Ni2Tl2Ga (P-3m1, #164); r2SCAN; volume 19.7 Å³/atom